Computed values

compound & system & functional & remark & result \\
\hline
gas-phase DI channel e⁻ + SnF$_{3}$I → 2e⁻ + SnF$_{2}$I⁺ + F & - & r2SCAN-D4//ωB97X-D3(BJ) & not checked against measurements & reaction threshold energy from thermochemistry at 0 K 13.49 eV \\
c-In$_{2}$O$_{3}$ & defect pair of nitrogen at the oxygen position and an indium-site vacancy, defect charge +2, In site with CN = 6, host d(In–O) = 2.13–2.23 Å & DFT-r2SCAN & such values missed their lab check, which had only other elements & initial-state In 3d BE shift vs. pristine bulk (one atom at 3.1 Å from the defect center, lower-valued of 2 distinct environments there) 0.74 eV; In 3d BE shift vs. defect-free bulk in the initial-state approximation (single atom 3.1 Å from the defect centre, higher-valued of 2 environments at this distance) 1.16 eV; initial-state In 3d BE shift vs. pristine bulk (one atom, 3.2 Å from defect center) 0.92 eV; initial-state In 3d BE shift vs. pristine bulk (one atom, 3.6 Å from defect center) 1.08 eV; initial-state In 3d BE shift vs. pristine bulk (one atom, 3.7 Å from defect center) 0.99 eV \\
bare W(110) versus amorphous SiO2 with 4.1 OH per nm² & initial uptake of HfCl4 after the inhibitor hexafluoroacetylacetone (enol) (100 Pa; a layer with a one-molecule gap in each cell wherever it stays), precursor at 10 Pa & transition-state theory on rev-vdW-DF2//r2SCAN+rVV10 (no better than guessing on published processes) & this method missed its lab check on sticking probabilities; first steps on ideal surfaces, not a film's selectivity; one patch of a glass that a learned potential made; the slab has a lower form; this approach missed its lab check on selectivity; uptake on W(110) may be too high & log10 of the relative uptake rate on W(110) versus SiO$_{2}$ at 150 °C 0.1; log10 of the relative uptake rate on W(110) versus SiO$_{2}$ at 250 °C 0.4; log10 of the relative uptake rate on W(110) versus SiO$_{2}$ at 350 °C 0.7 \\
W at the Σ11 (113)[1-10] symmetric tilt grain boundary in fcc Cu & one solute atom per 0.85 nm² & DFT-r2SCAN & not checked against measurements & E$_{seg}$^FS (substitutional site in bulk Cu → as-cleaved surface site, negative = bound) 1.13 eV \\
amorphous In-Ga-Zn oxide (In:Ga:Zn = 1:3:2) & O atom (bonded to 1 In and 3 Zn; 3.96 Å from the defect) at an O vacancy (charge +2; the missing O was bonded to 1 In and 3 Ga; nearest metals Ga at 2.2 Å, In at 2.3 Å, Ga at 2.5 Å, Ga at 2.6 Å and Ga at 3.0 Å) & DFT-r2SCAN & such values missed their lab check; a learned potential made the glass & C_Q(¹⁷O) 1.59 MHz; electric-field-gradient (EFG) asymmetry η 0.22 \\
amorphous SiO$_{2}$ with 4.1 OH/nm² & reaction [CHO2]* + Mo(CO)6 → [CHO2]Mo(CO)5* + CO at a full inhibitor layer of HCOOH (bound by HCOOH + OH* → CHO2* + H2O; 4.1 per nm²), surface cell area 1.45 nm², p = 10 Pa & transition-state theory on rev-vdW-DF2//r2SCAN+rVV10 & not checked against measurements; from a constrained structure, not a true saddle; one patch of a glass that a learned potential made; the slab has a lower form; with estimated vibrations & log10(r$_{net}$ / s⁻¹) per site at 150 °C, competing reactions neglected -11.7; log10(r$_{net}$ / s⁻¹) per site at 250 °C, competing reactions neglected -9.4; log10(r$_{net}$ / s⁻¹) per site at 350 °C, competing reactions neglected -7.8 \\
polar Pca2₁ Hf$_{0.5}$Zr$_{0.5}$O$_{2}$ containing Yb on 18.8% of cation sites together with compensating O-site vacancies on 4.69% of O sites & zero stress, one Hf$_{13}$Zr$_{13}$Yb$_{6}$O$_{61}$ special quasirandom structure (SQS) & r2SCAN+rVV10 & not checked against measurements; the polar phase is strongly distorted & B$_{H}$ 214 GPa; shear modulus G (VRH) 90 GPa \\
polar orthorhombic ZrO$_{2}$ (Pca2₁) with N on 3.12% of anion sites, charge-compensated by vacancies on 1.56% of O sites & (001) film, biaxial misfit strain +2%, Zr$_{32}$O$_{61}$N$_{2}$ computational cell & r2SCAN+rVV10 & - & V/N$_{cation}$ 34.98 Å^3; ⟨δ$_{polar}$⟩ of the anions from fluorite sites 0.252 angstrom; in-plane film stress, averaged over the two in-plane directions (tensile > 0) 8.1 GPa \\
reaction Ru(C6H6)(tmm)* → Ru(CH2C(CH)CH2)(C6H6)* + H* on Ru(0001) precovered with 12.6 O per nm² & 1.59 nm² cell, tmm: trimethylenemethane & r2SCAN+rVV10//rev-vdW-DF2 & the same calculation in rev-vdW-DF2 missed its lab check on clean surfaces' barriers; includes a transfer of charge that depends on the cell, and is probably overstated; the barrier may be too low, as DFT didn't follow the whole path & reaction barrier measured from the adsorbed reactant 0.83 eV \\
amorphous multicomponent oxide with In, Ga and Zn cations in a mole ratio of 3:2:1 & In atom (bonded to 5 O at 2.07 to 2.18 Å) (the higher in coupling of 2 such), defect-free, melt-quenched sample 1 & HSE06 on r2SCAN geometries & such values missed their lab check, which had only other elements; a learned potential made the glass & ¹¹⁵In quadrupole coupling C_Q (eQV_zz/h) 341 MHz \\
elementary step SiCl$_{3}$CH$_{3}$* + * → CH$_{3}$* + SiCl$_{3}$* on Si-terminated Mo$_{3}$Si(110) & - & harmonic transition-state theory on rev-vdW-DF2 & this method missed its lab check on barriers; only an estimate, as no saddle converged; further bonds break past the saddle & base-10 logarithm of the forward reaction rate constant in s⁻¹ at 200 °C -0.8; base-10 logarithm of the forward reaction rate constant in s⁻¹ at 300 °C 1.5; base-10 logarithm of the forward reaction rate constant in s⁻¹ at 400 °C 3.2; lg(k$_{rev}$/s⁻¹) at 300 °C, site-normalised, unit coverages -5.0; log10 of the reactive uptake coefficient per gas-surface collision at T = 300 °C -10.8 \\
O vacancy in low-density a-InGaZnO$_{4}$ (density 4.75 g/cm³) & S1 (168-atom structural model) & HSE06 + transition-state theory with r2SCAN prefactors & a learned potential made the glass; not checked against measurements & log D (base 10, D in cm²/s) for the +2 charge state at 100 °C -22.7; log D (base 10, D in cm²/s) for the +2 charge state at 200 °C -18.2; log D (base 10, D in cm²/s) for the +2 charge state at 300 °C -15.3; log D (base 10, D in cm²/s) for the +2 charge state at 400 °C -13.2 \\